Simulation summary

1. Cl-for-Ni substitution at the Σ5 (310)[001] symmetric tilt grain boundary in NiAl of CsCl type, solute on the Ni site 0.6 Å away from the interface plane, boundary area of 0.78 nm² per solute atom: r²SCAN (remark: not checked against measurements; the solute relaxes over 1 Å off that site) segregation energy from a substitutional site in bulk NiAl (negative if bound) -2.00 eV